{"compound": "an isolated pair of neutral Mn and Xe atoms", "system": "lowest electronic state found, relative to the separate atoms", "method": "scalar-relativistic PBE0", "remark": "not checked against measurements", "energy relative to the separated atoms at R = 3.5 Å [eV]": 0.097, "energy relative to the separated atoms at R = 3.75 Å [eV]": 0.042}
{"compound": "non-crystalline Ga-Zn oxide of metal composition Ga:Zn = 1:2", "system": "O atom (of a hydroxyl; neighbours Ga at 1.87 Å (which has 3 O), Zn at 2.03 Å (4 O), Zn at 2.15 Å (4 O); H at 1.020 Å; 1.02 Å from the defect) at an O vacancy holding two H (charge +2; as one H on metal and a hydroxyl; the missing O was bonded to 2 Ga and 1 Zn; nearest metals Ga at 1.8 Å, Ga at 1.9 Å, Zn at 2.3 Å, Zn at 2.7 Å and Zn at 3.6 Å)", "method": "DFT-r2SCAN", "remark": "not checked against measurements; a learned potential made the glass; without the cell's charged background, about 0.2 eV higher per unit of positive charge; with the core hole its sign may differ", "initial-state ΔBE(O 1s) vs. the O mean in the defect-free film [eV]": 1.62, "initial-state contribution to the O 1s binding energy shift, referenced to the same atom with no defect present [eV]": 2.12}
{"compound": "Ru (ruthenium metal)", "space_group": "Fm3̄m", "system": "under uniaxial tension along [111], all other stress components relaxed", "method": "DFT-PBEsol", "remark": "past the first instability in r2SCAN", "true axial stress σt under 20% tensile strain [GPa]": 54.5, "true axial stress σt under 22.5% tensile strain [GPa]": 53.7, "true axial stress σt under 25% tensile strain [GPa]": 52.2}
{"compound": "Si₃N₄ (trisilicon tetranitride)", "space_group": "P6₃/m", "system": "isostructural with β-Si₃N₄, [101̄1] tensile strain under uniaxial stress conditions", "method": "RPBE", "remark": "the same calculation in r2SCAN missed its lab check", "ideal strength in tension (first peak of the true stress vs. strain curve) [GPa]": 55.0}
{"compound": "gaseous GaMe2(nBu)", "system": "name: butyldimethylgallium", "method": "ωB97X-D3(BJ)", "zero-point energy [eV]": 5.293}
{"compound": "Ca(NH₃)(H₂O)₇²⁺ (aq)", "system": "square antiprismatic, spin multiplicity 1", "method": "B3LYP-D4/C-PCM with no outer waters", "O–H distance for the bond involving the most positive hydrogen atom [Å]": 0.969, "zero-point energy [kJ/mol]": 529.3, "number of atoms directly bonded to the calcium atom": 8}
{"compound": "Si (elemental silicon)", "space_group": "Fd3̄m", "system": "ordered alloy with Ge on 1 of 16 Si sites, F4̄3m Si₁₅Ge cell, zero net charge, (111)[112̄] shear deformation with all other strains free to relax", "method": "DFT-r2SCAN", "elastic strain energy per atom at a shear strain of 35% [meV atom⁻¹]": 293.3, "elastic strain energy per atom at a shear strain of 38.5% [meV atom⁻¹]": 335.6, "elastic strain energy per atom at a shear strain of 42% [meV atom⁻¹]": 378.0, "elastic strain energy per atom at a shear strain of 45.5% [meV atom⁻¹]": 418.7}
{"compound": "RuCp2 adsorbed on bare Cu(100)", "system": "coverage 0.99 per nm², intact", "method": "r2SCAN+rVV10", "min. d(C–Cu), adsorbate C to surface Cu [Å]": 2.67}
{"compound": "electron-induced cleavage of a free W(C₂H₄)(CO)₅ molecule into neutral W(CO)₅, the C₂H₄⁺ fragment ion and 2 outgoing electrons", "method": "ωB97M-V//ωB97X-D3(BJ)", "remark": "not checked against measurements", "thermochemical threshold Eth(0 K) [eV]": 11.72}
{"compound": "HI adsorbed on bare NiSi(010), in the setting Pnma, whose b is the shortest axis", "system": "coverage 0.89 per nm², intact", "method": "rev-vdW-DF2", "remark": "the thin slab distorts; at best metastable, as a reacted form is lower in r2SCAN+rVV10", "min. d(I–Ni), adsorbate I to surface Ni [Å]": 2.66}
{"compound": "one Ru atom on free-standing monolayer 1H-MoS2 with a 21.8° tilt boundary of pentagons and heptagons, with S-S bonds", "system": "at its deepest site", "method": "r2SCAN+rVV10", "remark": "the spin state depends on the k-mesh", "atomic moment of ruthenium by Hirshfeld analysis [Bohr magnetons]": 0.71, "total spin moment M_tot [Bohr magnetons]": 4}
{"compound": "second transition state in the aqueous cleavage of the Si-C bond of SiF3-CH3 (a cluster model of a low-k organosilicate) by water", "system": "1 further explicit water, in pure water, associative path; at this point: Si-C breaks and H transfer", "method": "ωB97M-V/SMD//B3LYP-D4", "Wiberg bond order (WBO) of the silicon–carbon bond to the leaving group": 0.41, "IAO charge on the central Si atom [e]": 1.97, "net atomic charge of the leaving C from IAO population analysis [e]": -0.92}
{"compound": "rutile titania", "space_group": "P4₂/mnm", "system": "titanium vacancy, defect charge -3, electron spin 1/2, point symmetry ~C1", "method": "DD-PBE0 on HSE06 geometries", "remark": "this charge is never the stable one", "total spin population on the O atoms [electrons]": 1.07, "total spin population on the Ti atoms [electrons]": -0.07}
{"compound": "an isolated pair of neutral Os and Bi atoms", "system": "lowest electronic state found, classical scattering by the repulsive part of the potential, by centre-of-mass energy", "method": "scalar-relativistic LDA", "remark": "not checked against measurements", "diffusion cross-section Q⁽¹⁾ at E = 100 eV [Å²]": 6.00, "diffusion cross-section Q⁽¹⁾ at E = 300 eV [Å²]": 4.01, "diffusion cross-section Q⁽¹⁾ at E = 1000 eV [Å²]": 2.37, "diffusion cross-section Q⁽¹⁾ at E = 3000 eV [Å²]": 1.37}
{"compound": "elementary step Rh(PF₃)₃* + * → Rh(PF₃)₂* + PF₃* on Rh(111)", "method": "RPBE//rev-vdW-DF2", "remark": "this method puts whole depositions too far uphill; a bond is so stretched that an adsorbate may be little more than its pieces", "reaction energy E_rxn, non-interacting separate adsorbates [eV]": -0.56}
{"compound": "TiO₂:Sc (anatase, 3 Sc_Ti and 1 Sc_int in 12 formula units)", "system": "most stable configuration found, fully relaxed cell, P1 symmetry, ideal anatase axes with a ≤ b", "method": "DFT-PBEsol", "remark": "not checked against measurements", "a-axis lattice constant [Å]": 3.853, "lattice constant b [Å]": 3.950, "c [Å]": 9.581, "Vf.u. [Å^3]": 36.46, "largest absolute difference between a cell angle and 90° [degrees]": 0.3}